| compound | system | method | remark | result |
|---|---|---|---|---|
| surface reaction CHNH2_ads → CNH2_ads + H_ads on IrAl(110), Al/Ir termination | - | optB88-vdW//rev-vdW-DF2 | the same calculation in rev-vdW-DF2 missed its lab check | ETS − EIS, with the adsorbed reactant as initial state 1.03 eV |
| reaction Ru(dmbd)(CO)3* → Ru(CO)3* + dmbd* on Ru(0001) precovered with 0.6 dmbd per nm² | 1.59 nm² cell, dmbd: 2,3-dimethylbutadiene | RPBE//rev-vdW-DF2 | a ligand is bound by another atom than usual; DFT didn't follow the whole path | ETS − EIS, with the adsorbed reactant as initial state 1.21 eV |
| the reaction CH3NCH* → CH3NC* + H* on Si-terminated C49-TiSi2(021) (axes a < c < b) | - | rev-vdW-DF2 | this method missed its lab check | ETS − EIS, with the adsorbed reactant as initial state 0.67 eV |
| dissociation of adsorbed Si2Cl6 into adsorbed SiCl2SiCl3 and Cl on O-covered, Si-terminated tetragonal MoSi2(112) (9.7 O nm⁻²) | A = 1.24 nm² | rev-vdW-DF2 | this method missed its lab check on clean surfaces' barriers; the surface itself rearranges; the layer rearranges into a lower form than its reference; the layer has a lower arrangement that the search missed; counts from the reactant's rearranged layer; the search may have missed a lower arrangement of the layer; may include a further rebuilding of the surface; the barrier may be too low, as DFT didn't follow the whole path | ETS − EIS, with the adsorbed reactant as initial state 1.09 eV; reverse barrier referenced to the products adsorbed separately 2.26 eV |